DFT results

| Formula | Case | Method | Remark | E_vac − E_VBM [eV] |
|---|---|---|---|---|
| SbOBr | sheet | r2SCAN | - | 6.73 |
| SnPtS2Se2 | sheet, +1.6% biaxial strain in its plane | PBE | - | 5.64 |
| W2Te3S | sheet, -1.5% biaxial strain in its plane | rVV10 | doubtful | 5.15 |
| BiSb3Se4Te2 | 2D slab, -0.8% biaxial strain in its plane | r²SCAN+rVV10 | - | 5.78 |
| Hf2TeSeS2 | sheet, +1% biaxial strain in its plane | r2SCAN | - | 5.93 |
| antimony triiodide | 2D slab, +1.6% biaxial strain in its plane | LDA | - | 6.24 |
| SnBiInTe4 | 2D slab | PBE | doubtful | 4.86 |
| ordered Sn0.5Ge0.5Se | 2D slab, +1.5% biaxial strain in its plane | rev-vdW-DF2 | - | 5.13 |
| PbBi2Te4 | 2D slab | PBEsol | - | 5.48 |
| In2SeS | sheet, +1% uniaxial strain in its plane, at right angles to a shortest lattice vector | PBEsol+D3 | - | 6.14 |
| ordered Hf0.5Ti0.5S3 | 2D slab | HSE06 | doubtful | 6.31 |
| MoS2 | sheet | PBEsol | - | 5.97 |
| tungsten diselenide | 2D slab | PBEsol | - | 5.14 |
| ordered MoSe0.5S1.5 | 2D slab, +1.6% biaxial strain in its plane | LDA | doubtful | 5.79 |
| SnPtSe4 | sheet | r2SCAN | - | 5.79 |
| TiPtS3Se | sheet | PBE | doubtful | 6.07 |
| vanadium diselenide | 2D slab | PBE | - | 5.55 |
| MoTe2 | sheet, -1.6% uniaxial strain in its plane, at right angles to a shortest lattice vector | PBEsol | - | 4.91 |
| indium monosulfide | 2D slab | HSE06@PBE | - | 6.87 |
| Li3InGa2S6 | 2D slab | PBEsol | - | 6.92 |
| In3GaSe3S | 2D slab, +1.2% biaxial strain in its plane | LDA | - | 6.15 |
| ordered SnSe0.25S1.75 | 2D slab | r2SCAN | doubtful | 6.83 |
| GeBiSbTe4 | 2D slab, +1% biaxial strain in its plane | revPBE | doubtful | 5.23 |
| Zr2S3Se | sheet | PBEsol | doubtful | 6.20 |
| BiSbSeTe2 | sheet | r2SCAN | doubtful | 5.36 |
| In2Ga2SSe3 | 2D slab | r2SCAN | doubtful | 6.41 |
| germanium dibromide | 2D slab | PBEsol | - | 6.38 |
| WSSe | 2D slab | PBE | doubtful | 5.81 |
| InGaS2 | sheet | PBEsol | doubtful | 6.55 |
| germanium selenide | 2D slab, -3% biaxial strain in its plane | r2SCAN | - | 4.12 |
| Sn2Cd2P2IBr | 2D slab | PBEsol | doubtful | 5.32 |
| Al6Se5S | sheet, +0.5% biaxial strain in its plane | LAK | - | 6.26 |